compound & case & theory & remark & ionization potential change ΔI compared with the bare slab (bulk valence band top to vacuum level, both faces averaged) [eV] \\
\hline
slab model of the tetragonal Hf0.5Zr0.5O2 (101) surface (P42/nmc, free-standing, 5 cation layers) & indexed on a 3.6 × 3.6 × 5.2 Å cell, Hf and Zr in alternate planes, with 1 HCl taken up on each face per 45 Å² cell & r2SCAN+rVV10 & not checked against measurements; the bare film is only metastable; sensitive to the arrangement of H & 0.50 \\
a free-standing (100) film of 6 cation layers cut from polar orthorhombic (Pca21) ZrO2 & polar axis c, with 3 H2O taken up on each face per 26 Å² cell & HSE06 on r2SCAN+rVV10 geometries & not checked against measurements; the bare film is only metastable; some molecules are loosely bound and turn easily; sensitive to the arrangement of H & -1.21 \\